We ran HSE06+SOC on electrons in rhombohedral Ca3SiO5 (R3m) and found that its absolute Seebeck coefficient S(T = 600 K) at doping level N = 1e+18 cm⁻³ is -495 uV/K, its absolute Seebeck coefficient S(T = 600 K) at doping level N = 1e+19 cm⁻³ is -300 uV/K and its absolute Seebeck coefficient S(T = 600 K) at doping level N = 1e+20 cm⁻³ is -126 uV/K.
When NaInSe2 (R-3m, #166) is calculated with r²SCAN, the average self-force constant of Na is 27 N/m, the average self-force constant of In is 96 N/m and the average self-force constant of Se is 85 N/m.
We ran r2SCAN+rVV10 and r2SCAN on MgGaAlTe3Se (P1, #1) and found that its ν of the strongest IR band is 268 cm^-1, its highest infrared intensity among the vibrational modes is 310 km/mol, its total IR intensity is 1828 km/mol and its wavenumber of the highest-lying longitudinal polar phonon is 357 cm^-1.
We ran r²SCAN on MgZn7O8 (P3m1) and found that its high-frequency dielectric constant ε_∞ is 4.06, its ionic part of the relative permittivity is 4.43, its index of refraction (n) is 2.01, its linear birefringence is 0.013, its R (below E_g) is 0.113 and its electronic dipole polarizability is 22.8 Å³ per formula unit.
When BaInGaF6 (P3m1) is calculated with r²SCAN, the maximum e_33 over all directions is 1.55 C/m2, the maximum longitudinal piezoelectric strain coefficient is 27.6 pC/N, the maximum shear piezoelectric response d_shear is 46.5 pC/N, the hydrostatic piezoelectric strain coefficient (magnitude) is 29.1 pC/N, the maximum longitudinal piezoelectric voltage coefficient is 128 mV m/N and the (k_t²)_max is 20.4 %.
We ran r²SCAN on Ag2BeGeS4 (I-4, #82) and found that its large-polaron binding energy for holes is 35 meV and its large-polaron binding energy for electrons is 17 meV.
When free carriers (electrons) in B1 neodymium monoantimonide is calculated with r2SCAN+SOC (remark: The undoped crystal's own electrons and holes change the coefficient by 10 μV/K or more up to 10²⁰ per cm³ at 300 K, up to 10²¹ at 600 K and up to 10²¹ at 900 K, and the second set's often at heavier doping and lower temperature too. Those values hang on the overlap, and on giving electrons and holes the same relaxation time. r2SCAN can close a real gap. In the DFT code and without spin-orbit coupling, HSE06 gives these bands no gap), the absolute Seebeck coefficient S(T = 300 K) at doping level N = 1e+18 cm⁻³ is -8 uV/K, the absolute Seebeck coefficient S(T = 300 K) at doping level N = 1e+19 cm⁻³ is -8 uV/K, the absolute Seebeck coefficient S(T = 300 K) at doping level N = 1e+20 cm⁻³ is -9 uV/K and the absolute Seebeck coefficient S(T = 300 K) at doping level N = 1e+21 cm⁻³ is -11 uV/K.
When TlTbP2Se6 (P21, #4) is calculated with r2SCAN and r2SCAN+rVV10 (remark: signs depend on the cell's orientation), the r22^ion is -1.23 pm/V, the r61^ion is -0.65 pm/V, the r43^ion is 0.38 pm/V, the r12^ion is -0.13 pm/V, the r63^ion is 0.21 pm/V and the r32^ion is 0.41 pm/V.
When Ba2FeS3 (Pnma) is calculated with r2SCAN+rVV10, the square root of the per-axis mean-square displacement (MSD) of Ba at 298 K is 0.098 Å, the square root of the per-axis mean-square displacement (MSD) of Fe at 298 K is 0.099 Å and the square root of the per-axis mean-square displacement (MSD) of S at 298 K is 0.099 Å.
We ran r²SCAN on Pt2Mo-type VNi2 (Immm) (at 300 K) (remark: metallic, and in good metals electrons carry most of the heat; the lattice part leaves out scattering by electrons, so may be too high) and found that its κ_e (Wiedemann–Franz, 300 K) is 51 W/m·K, its lattice contribution to the thermal conductivity parallel to a is 38 W/m·K, its κ_lat (b axis) is 29 W/m·K and its lattice part of the thermal conductivity along c is 25 W/m·K.
We ran r2SCAN+SOC on free carriers (electrons) in dysprosium diselenide (P4/nmm, #129) (remark: The undoped crystal's own electrons and holes change the coefficient by 10 μV/K or more up to 10²¹ per cm³ at 300 K, up to 10²¹ at 600 K and up to 10²¹ at 900 K, and the second set's often at heavier doping and lower temperature too. Those values, of which some even have their sign reversed, hang on the overlap, and on giving electrons and holes the same relaxation time. r2SCAN can close a real gap) and found that its absolute Seebeck coefficient S(T = 300 K) at doping level N = 1e+18 cm⁻³ is 0 uV/K, its absolute Seebeck coefficient S(T = 300 K) at doping level N = 1e+19 cm⁻³ is 0 uV/K, its absolute Seebeck coefficient S(T = 300 K) at doping level N = 1e+20 cm⁻³ is 0 uV/K and its absolute Seebeck coefficient S(T = 300 K) at doping level N = 1e+21 cm⁻³ is 1 uV/K.
We ran r2SCAN+U on Ca2MnRhO6 (P21/m) (at 600 K) and found that its lattice contribution to the thermal conductivity along a within one grain of size 100 nm is 2.8 W/m·K, its κ_L along b in a single 100 nm grain is 3.3 W/m·K and its intragrain lattice thermal conductivity along c for a grain size of 100 nm is 3.0 W/m·K.
We ran r2SCAN+U and HSE06 on CaFeSn(PO4)3 (R3c, #161) and found that its maximum e_33 over all directions is 0.28 C/m2, its maximum longitudinal piezoelectric strain coefficient is 1.0 pC/N, its maximum shear piezoelectric response d_shear is 1.2 pC/N, its hydrostatic piezoelectric strain coefficient (magnitude) is 1.9 pC/N, its maximum longitudinal piezoelectric voltage coefficient is 14.4 mV m/N and its (k_t²)_max is 0.6 %.
We ran r²SCAN on Zn2SiO5 (Imm2) and found that its square root of the per-axis mean-square displacement (MSD) of Zn at 298 K is 0.092 Å, its square root of the per-axis mean-square displacement (MSD) of Si at 298 K is 0.078 Å and its square root of the per-axis mean-square displacement (MSD) of O at 298 K is 0.106 Å.
When Cs2Th(AsO4)2 (I41/amd) is calculated with r²SCAN (remark: has imaginary modes), the high-frequency dielectric constant ε_∞ is 2.91, the index of refraction (n) is 1.71, the linear birefringence is 0.019, the R (below E_g) is 0.068, the electronic dipole polarizability is 23.4 Å³ per formula unit and the wavenumber of the highest-lying longitudinal polar phonon is 880 cm^-1.
When β-AgVO3 (Cm) is calculated with r²SCAN, the vibrational free energy at 50 K is 63 meV atom⁻¹, the vibrational free energy at 100 K is 60 meV atom⁻¹, the vibrational free energy at 200 K is 47 meV atom⁻¹, the vibrational free energy at 298 K is 26 meV atom⁻¹, the vibrational free energy at 600 K is -75 meV atom⁻¹ and the vibrational free energy at 1000 K is -265 meV atom⁻¹.
We ran r²SCAN on PrZnSbO (P4/nmm, #129) (absolute temperature 300 K) and found that its lattice contribution to the thermal conductivity along a within one grain of size 100 nm is 3.4 W/m·K, its κ_L along b in a single 100 nm grain is 3.4 W/m·K and its intragrain lattice thermal conductivity along c for a grain size of 100 nm is 1.1 W/m·K.
When antiperovskite Sr3SnO (Pm-3m, #221) is calculated with HSE06+SOC, the S (undoped, 300 K) is -8 uV/K, the S (undoped, 600 K) is -4 uV/K and the S (undoped, 900 K) is 3 uV/K.
When MnSi(BO3)2 (R-3, #148) is calculated with r2SCAN+U, the square root of the per-axis mean-square displacement (MSD) of Mn at 298 K is 0.075 Å, the square root of the per-axis mean-square displacement (MSD) of Si at 298 K is 0.055 Å, the square root of the per-axis mean-square displacement (MSD) of B at 298 K is 0.063 Å and the square root of the per-axis mean-square displacement (MSD) of O at 298 K is 0.066 Å.
When Cs3Sr2PaS6 (C2/m) (at 300 K) is calculated with r2SCAN+rVV10, the lattice contribution to the thermal conductivity parallel to a is 2.0 W/m·K, the κ_lat (b axis) is 1.7 W/m·K and the lattice part of the thermal conductivity along c is 1.7 W/m·K.
We ran r²SCAN on La4As2O3S6 (Iba2, #45) (remark: signs depend on the cell's orientation) and found that its piezoelectric stress coefficient e15 is 0.13 C/m2, its piezoelectric stress coefficient e24 is 0.03 C/m2, its piezoelectric stress coefficient e31 is 0.08 C/m2, its piezoelectric stress coefficient e32 is 0.12 C/m2 and its piezoelectric stress coefficient e33 is -0.02 C/m2.
When Ca2InGaO5 (Cmc21, #36) is calculated with r²SCAN, the k²_max (thickness-shear mode) is 3.2 %, the highest e_31,f under substrate clamping is 0.49 C/m2 and the maximum energy harvesting figure of merit is 2.3 GPa.
When electrons in Sr4GaTaO8 (Cmmm) is calculated with HSE06+SOC, the maximum S²σ/τ at room temperature is 6.6 ×10¹⁰ W/(m K² s), the maximum S²σ/τ at 600 K is 19 ×10¹⁰ W/(m K² s) and the maximum S²σ/τ at 900 K is 29 ×10¹⁰ W/(m K² s).
We ran r2SCAN+rVV10 and r2SCAN on MgHg3Te4 (P-43m) and found that its isotropic average of the electronic dielectric tensor is 10.69.